Computed values

According to DFT (r2SCAN), La substituting for Ni in NiAl (nickel monoaluminide) [Pm-3m] (remark: not checked against measurements; may not be converged with the cell's size) has a solution energy (against bulk La and bulk Ni) of 6.20 eV.
According to DFT (r2SCAN), an O atom (bonded to 1 In and 2 Ga; 2.82 Å from the defect) at an O vacancy (charge +2; the missing O was bonded to 2 In and 2 Ga; nearest metals Ga at 2.1 Å, In at 2.3 Å, Ga at 2.4 Å, In at 2.7 Å and Ga at 3.3 Å) in amorphous mixed oxide of indium, gallium and zinc in the atomic proportions 2:3:1 (remark: not checked against measurements; a learned potential made the glass; without the cell's charged background, about 0.2 eV higher per unit of positive charge; with the core hole its sign may differ) has an initial-state O 1s binding-energy shift (relative to its element's mean in the defect-free film) of -0.26 eV and an initial-state O 1s binding-energy shift (relative to the same atom without the defect) of 0.38 eV.
At the PBEsol at r2SCAN's lattice level, N substituting for O neighboring Hf substituting for In in c-indium(III) oxide (charge 0, C1 symmetry, local vibrational mode: the only one) (remark: its lab check passed, but had no case like this) shows a harmonic wavenumber of 697 cm-1.
According to rev-vdW-DF2, the band of the O-H stretch of OH bonded to B (one mode per cell) at the reacting site after the step B-O-H* + Hf(NMe2)4 → B-O-Hf(NMe2)3* + HNMe2 (earlier: BCl3 binds at O-H and loses Cl as HCl, then H2O replaces the grafted group's Cl with OH, releasing HCl (twice)) on α-cristobalite SiO2(101) surface with 4.9 single silanol groups per nm² (lateral cell size 1.6 nm²) (remark: such values missed their lab check in r2SCAN+rVV10; the product may have lower forms) has a harmonic wavenumber of 3680 cm-1.
According to HSE06 ΔSCF on r2SCAN geometries, Ge on Si's site next to Ge on Si's site in β-Si3N4 [P63/m] (charge -2, atom: N with 1 Si at 1.68 Å and 2 Ge at 1.78 to 1.97 Å, 1.8 Å from the defect) (remark: such values missed their lab check) has a core-level N 1s binding-energy shift (relative to the same site in the perfect crystal) of -2.00 eV and a core-level N 1s binding-energy shift (relative to the mean over N's sites in the perfect crystal) of -1.90 eV.
At the binary-encounter-Bethe (BEB) theory on G0W0 levels//ωB97X-D3(BJ) level, gaseous InOI (name: iodooxoindium) (remark: this method missed its lab check) shows a peak total electron-impact ionization cross section of 11.1 Å².
According to RPBE on r2SCAN geometries, Zr diffusion by exchange with a vacancy in RuTi [Pm-3m] (at a Ti lattice site with a paired Ti vacancy, rich limits bounded by the pure elements or by spontaneously forming vacancies, no competing compounds included) (remark: the same calculation in r2SCAN missed its lab check; an upper bound; diffusion in real samples may be far faster) has an activation energy of diffusion with equilibrium vacancies (Ru-rich) of 4.20 eV and an activation energy of diffusion with equilibrium vacancies (Ti-rich) of 5.68 eV.
At the HSE06 on r2SCAN+rVV10 geometries level, zinc blende ZnO with Na on 4.17% of the cation sites and Y on 4.17% of the cation sites (stress-free, one quasi-random Zn44Na2Y2O48 cell) (remark: not checked against measurements) shows a highest filled level relative to the wurtzite phase's (aligned at the anions) of 0.39 eV and a lowest empty level relative to the wurtzite phase's (aligned at the anions) of -0.14 eV.
According to LAK on r2SCAN geometries, an O atom (bonded to 1 In, 1 Ga and 1 Zn; 2.59 Å from the defect) at an O vacancy holding one H (charge -1; as H on metal; the missing O was bonded to 1 Ga and 2 Zn; nearest metals Zn at 1.2 Å, Zn at 1.8 Å, Ga at 1.9 Å, Zn at 3.3 Å and Ga at 3.8 Å) in a-InGaZnO4 (low density, 5.53 g/cc) (remark: such values missed their lab check; a learned potential made the glass; it may ionize in a larger cell; metals trap two of the electrons, and in HSE06 such forms are almost never as stable as charge +1) has a quadrupole coupling C_Q of ¹⁷O of 4.42 MHz.
According to G0W0@ωB97X-D3(BJ)//ωB97X-D3(BJ), gaseous AlCl3(NHMe2) (name: trichloro(dimethylamine)aluminium) has a binding energy of occupied level 1 (counted from the highest, with levels of like energy grouped) of 11.1 eV.
At the rev-vdW-DF2 level, a 2-atom Pd cluster on bare rutile TiO2(110) (lowest form found, unreacted with the surface) (remark: the same calculation in r2SCAN+rVV10 missed its lab check; depends on the slab's thickness) shows a binding energy per atom against isolated adatoms (positive if bound) of 0.35 eV, an energy to detach one atom as an isolated adatom of 0.70 eV, an energy per atom relative to the bulk metal of 2.00 eV and a binding energy per atom against free atoms (positive if bound) of 2.02 eV.
According to binary-encounter-Bethe (BEB) theory on Hartree-Fock orbitals with an ωB97M-V threshold, gaseous Ni(CO)2(py) (name: dicarbonyl(pyridine)nickel) (remark: not checked against measurements; its ionization threshold is unsure) has an electron-impact ionization rate coefficient (Maxwellian electrons, kT = 2 eV) of 7.3e-16 m³/s and an electron-impact ionization rate coefficient (Maxwellian electrons, kT = 3 eV) of 4.2e-15 m³/s.